r²SCAN predicts that ZnHg₇Se₃Te₅ (space group Cm) has a unit cell dimension a of 7.804 Å, a unit cell dimension b of 4.506 Å and a c-axis length of 29.56 Å.